[optB88-vdW//rev-vdW-DF2] reaction Ru(cymene)(chd)* → Ru(cyclo[C(CH(CH3)2)CHCHC(CH2)CHCH])(chd)* + H* on Ru(0001) precovered with 5.0 O per nm², 1.59 nm² cell, chd: 1,3-cyclohexadiene, cymene: p-cymene (remark: the same calculation in rev-vdW-DF2 missed its lab check on clean surfaces' barriers; any barrier to entering the layer is left out): apparent activation barrier, referenced to the gas-phase reactant = -1.02 eV